Simulation summary

formula, system, theory, remark, Bader charge of Al (ground state) [e], "Bader charge of Al (with the core hole, counting its charge) [e]"
a-Al2O3 with F coverage of 7.2 nm⁻², "surface Al atom (bonded to F and 3 O, and to Cl of the adsorbate; 3.5 Å below the adsorbate-free surface's top heavy atom) beside intact adsorbed TaCl5, coverage 0.90 × 10¹⁴ cm⁻²", r2SCAN on r2SCAN+rVV10 geometries, "one small patch, and a learned potential made the glass; the surface is metastable, as it has a lower form; a bond of the surface opens", 2.50, 2.89